{"formula": "ScZn2Ga2", "sg": "I4/mmm", "case": "(100) surface, 5.9 Å film", "xc": "WC", "remark": "doubtful", "density of states within about 0.2 eV of the Fermi level [states/eV per atom]": 0.904}
{"formula": "Ba9Ga4 (101)", "sg": "#87", "case": "10.4 Å film", "xc": "r²SCAN", "density of states within about 0.2 eV of the Fermi level [states/eV per atom]": 0.903}
{"formula": "Ti5Ru (10-10)", "sg": "#194", "case": "9.4 Å film", "xc": "r²SCAN", "density of states within about 0.2 eV of the Fermi level [states/eV per atom]": 1.274}
{"formula": "Fe3Ni (100)", "sg": "#71", "case": "8.6 Å film", "xc": "mBEEF", "density of states within about 0.2 eV of the Fermi level [states/eV per atom]": 0.843, "spin polarisation near the Fermi level [%]": -65.00, "largest spin moment on one atom [μB]": 3.081}
{"formula": "V7Pt (100)", "sg": "#139", "case": "10.5 Å film", "xc": "GGA-PBEsol", "density of states within about 0.2 eV of the Fermi level [states/eV per atom]": 1.021}
{"formula": "ordered W1.5Mo0.5Cr", "sg": "#123", "xc": "r²SCAN", "density of states within about 0.2 eV of the Fermi level [states/eV per atom]": 0.495}
{"formula": "Mg3ZnAl", "sg": "#12", "xc": "OFR2", "density of states within about 0.2 eV of the Fermi level [states/eV per atom]": 0.321}
{"formula": "CaPd3Au2 (0001)", "sg": "#166", "case": "21.0 Å film", "xc": "AM05", "density of states within about 0.2 eV of the Fermi level [states/eV per atom]": 0.493}
{"formula": "Mn2FeCo", "case": "thin (11-20)-oriented layer, about 7 Å thick", "xc": "GGA-PBEsol", "remark": "doubtful", "density of states within about 0.2 eV of the Fermi level [states/eV per atom]": 1.279, "spin polarisation near the Fermi level [%]": -4.81, "largest spin moment on one atom [μB]": 3.365}
{"formula": "CaNi2In2", "sg": "#12", "xc": "MS-PBEl", "density of states within about 0.2 eV of the Fermi level [states/eV per atom]": 0.617}
{"formula": "SrMgPt2Si2 (10-10)", "sg": "#164", "case": "11.0 Å film", "xc": "HSE", "remark": "doubtful", "density of states within about 0.2 eV of the Fermi level [states/eV per atom]": 0.377}
{"formula": "WMo2Al8", "sg": "C2/m", "case": "(100) surface, 9.0 Å film", "xc": "r²SCAN", "density of states within about 0.2 eV of the Fermi level [states/eV per atom]": 0.538}